Computed values

| Formula | Symmetry | Functional | Result |
|---|---|---|---|
| orthorhombic Cr₅Ge | Cmmm | r2SCAN | magnetization M 0.0 Bohr magnetons per atom |
| monoclinic SbO(BF₄) | P2₁ | r2SCAN+rVV10 | formation enthalpy -2.6 eV/atom |